According to r2SCAN, monoclinic La$_4$Ra$_3$O$_9$ in Cc, #9 has an ε$_{elec}$ from r2SCAN of 4.34. According to r2SCAN, Tc2Ge in I4/mmm has a volume per atom of 13.9 Å³ per atom. At the a calculation of effective masses (r²SCAN on HSE06's structure, without spin-orbit coupling) level, tetragonal SnZn$_2$S$_4$ in I-4, #82 shows an energy separation between the highest and second-highest valence bands at the VBM k-point of 0.00 eV. At the RPBE level, the (01-18) surface of Zr3TiN4 in R-3m shows a RPBE E$_{ads}$(H$_2$O, molecular) of -0.37 eV. According to r²SCAN+D4, monoclinic HgAgBr$_3$ in P2$_1$/m, #11 has a volume per atom of 29.4 Å³ per atom. According to PBEsol, the (321) surface of SrAg9Zn2 in I41/amd has a surface energy of 0.99 J m-2. At the HSEsol level, tetragonal Bi$_{16}$Au$_{12}$YLa$_{11}$ in P-4, #81 shows an E$_{form}$ of -0.96 eV per atom. At the r2SCAN level, a rhombohedral Mg$_3$TeO$_6$(21-34) slab in R-3, #148 shows a surface energy of 1.51 J m-2.